1. LiMnAsO4 (lithium manganese arsenate) (#62): r2SCAN+U calculated min. direct gap 2.83 eV
2. K2In2SnO6 (#63): r2SCAN meta-GGA calculated min. direct gap 3.01 eV
3. BiSb (bismuth antimonide) (#160): HSE06 hybrid DFT calculated min. direct gap 0.45 eV
4. calcium-ferrite-type CaGa2O4: HSE06 hybrid DFT calculated min. direct gap 5.18 eV
5. Ca2ZrTiSi2O10 (#2): HSE06 hybrid DFT calculated min. direct gap 5.05 eV
6. Tl3HoS3 (P21/m): HSE06 hybrid DFT (remark: 4f levels left out) calculated min. direct gap 2.33 eV
7. In2GeSe (#115): HSE06 hybrid DFT calculated min. direct gap 0.24 eV
8. BaAg2O2 (#164): HSE06 hybrid DFT calculated min. direct gap 1.37 eV